crystal	symmetry	system	method	result	experiment
Ag2Au3Zn3	P4mm	-	PBEsol	net magnetic moment μ 0.00 μ_B/atom	-
IrIn2	Fddd	-	r2SCAN	modulus of rigidity (G) 37 GPa; E-modulus 100 GPa	-
Hf4SiN3	P6_3/mmc	-	r2SCAN	modulus of rigidity (G) 121 GPa; E-modulus 308 GPa	-
silver gallium sulfide	I-42d	temperature: 300	Boltzmann equation in PET-MAD, on a structure that the potential relaxed and DFT didn't	orientationally averaged κph at T = 300 K from the BTE with MLIP force constants 0.992 W/(m·K); lattice thermal conductivity along the most conductive direction at 300 K from the Boltzmann transport equation with a machine-learned potential 1.05 W/(m·K); lowest directional lattice thermal conductivity at 300 K from the Boltzmann transport equation with a machine-learning interatomic potential 0.88 W/(m·K); MLIP-based Boltzmann-transport lattice thermal conductivity anisotropy (highest/lowest direction) at 300 K 1.18; average isotopically pure lattice thermal conductivity at 300 K (BTE, machine-learning potential) 1.00 W/(m·K); avg. phonon linewidth/frequency (300 K, BTE, ML potential) 4.06 %	thermal conductivity 0.015 W/(cm K) (chalcopyrite)